First-principles data

When a Zn atom (neighbours O at 2.00, 2.12, 2.14 and 2.15 Å; H at 1.72 Å; nearest metal In at 3.07 Å; 1.72 Å from the defect) at an O vacancy holding two H (charge +2; as one H on metal and a hydroxyl; the missing O was bonded to 2 Ga and 1 Zn; nearest metals Ga at 2.0 Å, Zn at 2.1 Å, Ga at 2.5 Å, Ga at 3.1 Å and In at 3.4 Å) in amorphous-phase InGaZnO₄ is calculated with HSE06 on r2SCAN geometries (remark: such values missed their lab check; a learned potential made the glass), the nuclear quadrupole coupling constant C_Q of ⁶⁷Zn is 17.8 MHz and the EFG asymmetry parameter η is 0.71. When a Zn atom (bonded to 4 O; to 5 O without the defect; 2.37 Å from the defect) at an O vacancy holding two H (charge +2; as one H on metal and a hydroxyl; the missing O was bonded to 1 In, 1 Ga and 2 Zn; nearest metals Ga at 1.8 Å, Zn at 2.1 Å, In at 2.5 Å, Zn at 2.9 Å and Zn at 3.5 Å) in amorphous In-Ga-Zn-O (In:Ga:Zn = 4:2:3) is calculated with DFT (r2SCAN) (remark: such values missed their lab check; a learned potential made the glass), the nuclear quadrupole coupling constant C_Q of ⁶⁷Zn is -14.3 MHz and the EFG asymmetry parameter η is 0.85. We ran LAK on r2SCAN geometries on a Zn atom (bonded to 4 O; 3.03 Å from the defect) at an O vacancy holding two H (charge +2; as one H on metal and a hydroxyl; the missing O was bonded to 2 In and 2 Zn; nearest metals Zn at 1.8 Å, In at 2.1 Å, In at 2.4 Å, Zn at 3.0 Å and Ga at 3.4 Å) in amorphous In-Ga-Zn-O (In:Ga:Zn = 1:1:2) (remark: such values missed their lab check; a learned potential made the glass) and found that its nuclear quadrupole coupling constant C_Q of ⁶⁷Zn is 31.7 MHz. When a Zn atom (bonded to 3 O; to 4 O without the defect; 2.54 Å from the defect) at an O vacancy holding one H (charge -1; as H on metal; the missing O was bonded to 1 Ga and 2 Zn; nearest metals Ga at 1.9 Å, Zn at 2.0 Å, Zn at 2.5 Å, Zn at 3.5 Å and Zn at 3.6 Å) in amorphous In-Ga-Zn-O (In:Ga:Zn = 1:1:4) is calculated with DFT (r2SCAN) (remark: such values missed their lab check; a learned potential made the glass; metals trap two of the electrons, and in HSE06 such forms are almost never as stable as charge +1; includes a lasting rearrangement of the glass), the nuclear quadrupole coupling constant C_Q of ⁶⁷Zn is 49.6 MHz and the EFG asymmetry parameter η is 0.51. When a Zn atom (bonded to 5 O at 1.94 to 2.48 Å) in amorphous In-Zn-O with In:Zn = 1:1 (defect-free, melt-quenched sample 4) is calculated with r2SCAN with semicore states (remark: such values missed their lab check; a learned potential made the glass), the nuclear quadrupole coupling constant C_Q of ⁶⁷Zn is 17.4 MHz. When a Zn atom (neighbours O at 1.88, 1.90 and 2.39 Å; H at 1.75 Å; nearest metal Zn at 2.70 Å; 1.75 Å from the defect) at an O vacancy holding one H (charge +1; as H on metal; the missing O was bonded to 2 In and 2 Zn; nearest metals In at 2.1 Å, Zn at 2.2 Å, In at 2.5 Å, Zn at 2.7 Å and Zn at 2.7 Å) in amorphous In-Zn-O with In:Zn = 1:3 is calculated with HSE06 on r2SCAN geometries (remark: such values missed their lab check; a learned potential made the glass; the sign means little, as η is near 1), the nuclear quadrupole coupling constant C_Q of ⁶⁷Zn is -40.7 MHz and the EFG asymmetry parameter η is 0.89. When a Zn atom (bonded to 4 O; 3.03 Å from the defect) at an O vacancy (charge +2; the missing O was bonded to 4 Zn; nearest metals Zn at 1.7 Å, Zn at 2.1 Å, Zn at 2.9 Å, Zn at 2.9 Å and Zn at 3.0 Å) in amorphous In-Zn-O with In:Zn = 1:5 is calculated with LAK on r2SCAN geometries (remark: such values missed their lab check; a learned potential made the glass), the nuclear quadrupole coupling constant C_Q of ⁶⁷Zn is -13.8 MHz. When a Zn atom (bonded to 4 O at 1.91 to 2.20 Å) in amorphous In-Ga-Zn-O (In:Ga:Zn = 5:1:3) (defect-free, melt-quenched sample 1) is calculated with DFT (r2SCAN) (remark: such values missed their lab check; a learned potential made the glass), the nuclear quadrupole coupling constant C_Q of ⁶⁷Zn is 32.7 MHz and the EFG asymmetry parameter η is 0.68. When a Zn atom (bonded to 4 O at 1.94 to 2.07 Å) in amorphous In-Ga-Zn-O (In:Ga:Zn = 1:3:2) (defect-free, melt-quenched sample 1) is calculated with HSE06 on r2SCAN geometries (remark: such values missed their lab check; a learned potential made the glass), the nuclear quadrupole coupling constant C_Q of ⁶⁷Zn is 23.2 MHz. When a Zn atom (bonded to 4 O; 3.64 Å from the defect) at an O vacancy (charge 0; the missing O was bonded to 2 Ga and 1 Zn; nearest metals Ga at 1.4 Å, Ga at 1.6 Å, Zn at 1.7 Å, Zn at 3.3 Å and Zn at 3.4 Å) in amorphous Ga-Zn-O with Ga:Zn = 1:5 is calculated with LAK on r2SCAN geometries (remark: such values missed their lab check; a learned potential made the glass), the nuclear quadrupole coupling constant C_Q of ⁶⁷Zn is 22.0 MHz. When a Zn atom (bonded to 4 O at 1.89 to 2.04 Å) in amorphous In-Ga-Zn-O (In:Ga:Zn = 1:3:6) (defect-free, melt-quenched sample 2) is calculated with HSE06 on r2SCAN geometries (remark: such values missed their lab check; a learned potential made the glass), the nuclear quadrupole coupling constant C_Q of ⁶⁷Zn is 18.6 MHz. We ran DFT (r2SCAN) on a Zn atom (bonded to 4 O; 3.24 Å from the defect) at interstitial H (charge -1; as a hydroxyl; nearest metals In at 2.6 Å, Ga at 2.7 Å, In at 2.7 Å, In at 3.1 Å and Zn at 3.2 Å) in amorphous In-Ga-Zn-O (In:Ga:Zn = 10:1:1) (remark: such values missed their lab check; a learned potential made the glass; metals trap two of the electrons, and in HSE06 such forms are almost never as stable as charge +1; includes a lasting rearrangement of the glass) and found that its nuclear quadrupole coupling constant C_Q of ⁶⁷Zn is 18.6 MHz and its EFG asymmetry parameter η is 0.77.